Computed values

- oxygen-vacancy–hydrogen complex near the amorphous SiO₂/amorphous InGaZnO₄ interface (model no. 2), in the amorphous InGaZnO₄, 1.3 Å away from interface 2: HISS (remark: one site in one model; one charge is only metastable; the glass itself may hold the carrier; the passivant doesn't stay bonded at the defect; its depth differs with its charge; the same calculation in HSE06 missed its lab check) Et − Ev (+3/+1), a-InGaZnO₄ 3.65 eV
- near-interface oxygen vacancy in a-Al₂O₃/a-InGaZnO₄, 0.7 Å deep in the a-InGaZnO₄ layer measured from interface 2, bonded to 1 Al, 1 Ga and 1 In: r2SCAN (remark: one site in one model; one charge is only metastable; the glass itself may hold the carrier; not converged with the cell's size; a lower structure may be missing; the same calculation in HSE06 missed its lab check) Et − Ev (+2/0), a-InGaZnO₄ 2.09 eV